First-principles data

compound & case & theory & remark & adsorption energy ΔE$_{ads}$ (exothermic negative) [eV] \\
\hline
MoBr$_4$ on the N(CH$_3$)$_2$-modified Mo$_3$Si(110) slab (silicon termination, initial N(CH$_3$)$_2$ surface density 3.7 per nm²) & 1.35 nm² cell & r2SCAN+rVV10//rev-vdW-DF2 & the same calculation in rev-vdW-DF2 missed its lab check on clean surfaces; the layer rearranges into a higher form than its reference, and a lower one may exist; the search may have missed a lower arrangement of the layer & -2.19 \\